DFT results

* sillimanite (Al2SiO5), copper replacing aluminum (6-fold site), 1 in every 8 substituted: HSE06 hybrid DFT substitution energy E_sub 7.65 eV
* stannite-type silver zinc tin sulfide, lead replacing silver, 1 in every 8 substituted: HSE06 hybrid DFT (remark: doubtful: it includes the strain energy of another functional's geometry) substitution energy E_sub 1.24 eV
* chalcopyrite-type zinc tin antimonide, indium replacing tin, 1 in every 8 substituted: r2SCAN meta-GGA substitution energy E_sub -0.15 eV
* SrAuSi in P-6m2, Ga substituting for Si, 1 in 8: r2SCAN+SOC substitution energy E_sub 0.09 eV
* Ti3TaN in Pm-3m, #221, sulfur replacing nitrogen, 1 in every 8 substituted: GGA-PBEsol substitution energy E_sub 2.11 eV
* HgZn2SSe2 in Imm2, #44, iodine replacing selenium (next to 2 Hg and 2 Zn), 1 in every 10 substituted: vdW-DF3-opt2 (remark: doubtful: it includes the strain energy of another functional's geometry) substitution energy E_sub 0.59 eV
* molybdenum mononitride in P3m1, #156, zinc replacing molybdenum, 1 in every 18 substituted: MACE-MPA-0 (machine-learned potential) substitution energy E_sub 1.55 eV
* Hf2AsP in R-3m, #166, tungsten replacing hafnium, 1 in every 32 substituted: r2SCAN+SOC (remark: doubtful: it includes the strain energy of another functional's geometry) substitution energy E_sub 3.12 eV
* chalcopyrite copper gallium telluride, lithium replacing gallium, 1 in every 8 substituted: r2SCAN meta-GGA substitution energy E_sub -0.23 eV
* BaPd3Ga2 in P6/mmm, #191, cadmium replacing gallium, 1 in every 12 substituted: PET-OMAD-S (machine-learned potential) substitution energy E_sub 0.74 eV
* SrAuAg in Pnma, #62, calcium replacing strontium, 1 in every 8 substituted: AM05 (remark: doubtful: it includes the strain energy of another functional's geometry) substitution energy E_sub 0.11 eV
* Hf4ZnC2Sb in P-6m2, #187, tantalum replacing hafnium (site 1 of 2), 1 in every 16 substituted: r2SCAN meta-GGA substitution energy E_sub 0.87 eV
* Ca2Ni3AgSb4 in P-4m2, Pt substituting for Ag, 1 in 4: PET-MAD-S 1.6 (machine-learned potential) substitution energy E_sub -1.02 eV
* MgIrP in P21/c, #14, platinum replacing iridium, 1 in every 8 substituted: HSE06 hybrid DFT substitution energy E_sub 0.19 eV
* Sr2Pt4Ga3Sn in P-4m2, #115, cadmium replacing tin, 1 in every 4 substituted: HSE06 hybrid DFT substitution energy E_sub 0.62 eV
* Pd2AuBi in Fm-3m, #225, antimony replacing bismuth, 1 in every 8 substituted: GGA-PBEsol substitution energy E_sub -0.44 eV
* PtNi2Si3 in R3m, #160, bismuth replacing silicon (site 1 of 3), 1 in every 12 substituted: HSE06 hybrid DFT substitution energy E_sub 1.28 eV
* Sr2SnO4 in Cmce, Cd substituting for Sn, 1 in 4: r2SCAN meta-GGA substitution energy E_sub 5.57 eV
* digallium pentatelluride in I4/m, #87, silver replacing gallium, 1 in every 8 substituted: HSE06 hybrid DFT (remark: doubtful: it includes the strain energy of another functional's geometry) substitution energy E_sub 2.30 eV
* Hf3S5Te in P3m1, #156, chlorine replacing sulfur (site 3 of 5), 1 in every 20 substituted: GAM (remark: doubtful: it includes the strain energy of another functional's geometry) substitution energy E_sub 0.01 eV
* rock-salt thorium monocarbide, boron replacing carbon, 1 in every 16 substituted: SevenNet-0 (machine-learned potential) substitution energy E_sub 0.35 eV
* 1T-niobium diselenide, strontium replacing niobium, 1 in every 9 substituted: r2SCAN meta-GGA (remark: doubtful: it includes the strain energy of another functional's geometry) substitution energy E_sub 0.24 eV
* Zr4S5SeTe2 in Pm, #6, bromine replacing sulfur (site 5 of 5), 1 in every 15 substituted: r2SCAN+D3(BJ) substitution energy E_sub 0.19 eV
* Hf2GaC in R3m, Si substituting for Ga, 1 in 7: GGA-PBEsol (remark: doubtful) substitution energy E_sub -0.13 eV
* Al3P2As in Cmc21, Pb substituting for Al (site 2 of 3), 1 in 36: GGA-PBEsol substitution energy E_sub 2.28 eV
* Hg2Zn5Se7 in Imm2, #44, copper replacing mercury, 1 in every 4 substituted: MACE-MPA-0 (machine-learned potential) substitution energy E_sub 0.05 eV
* Sr3TaAl2O9 in P-3m1, #164, barium replacing strontium (site 2 of 2), 1 in every 9 substituted: PET-MAD-S 1.6 (machine-learned potential) substitution energy E_sub 0.49 eV
* matlockite-type calcium hydride chloride, oxygen replacing chlorine, 1 in every 16 substituted: optPBE-vdW (remark: doubtful: it includes the strain energy of another functional's geometry) substitution energy E_sub 1.86 eV
* Cd2Zn2Se3Te in C2, #5, arsenic replacing tellurium, 1 in every 4 substituted: DFT-LDA (remark: doubtful: it includes the strain energy of another functional's geometry) substitution energy E_sub 1.42 eV
* Mg4CuGa in I422, #97, indium replacing magnesium, 1 in every 16 substituted: HSE06 hybrid DFT (remark: doubtful: it includes the strain energy of another functional's geometry) substitution energy E_sub -0.12 eV
* SrWO4 in C2/c, Ag substituting for Sr, 1 in 4: SCAN+rVV10 (remark: doubtful: it includes the strain energy of another functional's geometry) substitution energy E_sub 8.96 eV
* Ca9In3O2 in P-3m1, #164, tin replacing indium (site 2 of 2), 1 in every 6 substituted: vdW-DF2 (remark: doubtful: it includes the strain energy of another functional's geometry) substitution energy E_sub -0.87 eV